Simulation summary

## Rb2GdYS4 [P-3m1]
r²SCAN+rVV10 results
mean electron mass: 0.66 electron masses

## K2GaSbBr6 [#146]
r²SCAN+rVV10 results
mean electron mass: 0.54 electron masses

## LiBa4Sb3O12 [#229]
r²SCAN results
mean electron mass: 0.40 electron masses

## Cs3InBr6 [#84]
r²SCAN+rVV10 results
mean electron mass: 0.65 electron masses